DFT results

monoclinic PbZrCl₆ [C2/m] | r²SCAN+rVV10 | cell volume per atom: 28.5 Å³ per atom
Mg3Ni4Ga [I4/mmm] | r2SCAN meta-GGA | cell volume per atom: 13.2 Å³ per atom
SrZnOS [Pca21] | r2SCAN meta-GGA | cell volume per atom: 19.5 Å³ per atom
tetragonal LaAl₁₁ [I4₁/amd] | r2SCAN meta-GGA | cell volume per atom: 18.1 Å³ per atom